{"formula": "gas-phase dissociative ionization e⁻ + ZnCl(OMe) → ZnCl + OCH3⁺ (rearranged) + 2 e⁻", "xc": "PBE0-D3(BJ)//ωB97X-D3(BJ)", "remark": "not checked against measurements", "thermochemical threshold at 0 K [eV]": 10.62}
{"formula": "gas-phase dissociative ionization e⁻ + MoCl5(NMe3) → MoCl4(NMe3)⁺ + Cl + 2 e⁻", "xc": "B2GP-PLYP-D3(BJ)//ωB97X-D3(BJ)", "remark": "not checked against measurements", "thermochemical threshold at 0 K [eV]": 9.68}